DFT results

formula  symmetry  method  result
La2Au3Ge  Fmmm  r2SCAN meta-GGA  (Vxx − Vyy)/Vzz at the Ge site 0.20
Pd2Ag2Au7  Immm  r2SCAN meta-GGA  (Vxx − Vyy)/Vzz at the Ag site 0.08